At the r2SCAN+rVV10 level, zinc-blende beryllium selenide shows a D_calc of 4.26 g/cm3, a formation energy with respect to competing phases of -943 meV atom⁻¹ and an atomization energy per atom of 4.23 eV atom⁻¹. In experiments on it, the density is 4.315 g/cm³ (sphalerite) and the cohesive energy is 725 kJ/mol (heats of formation). At the r2SCAN level, the V2SiC (10-12) surface (P63/mmc) shows a surface energy per unit area of 2.45 J/m2. At the HSE06, as a correction to r2SCAN+rVV10 level, the brownmillerite dicalcium aluminate (110) surface (remark: about 2.2 eV more on a face of like energy) shows a HSE06 depth of the valence band maximum below the vacuum level of 4.79 eV and a hybrid-functional (HSE06) electron affinity at the most stable facet of -0.54 eV. According to r2SCAN, Sr7Mn6O19 (C2/m) has a total magnetic moment per atom of 0.00 μB/atom.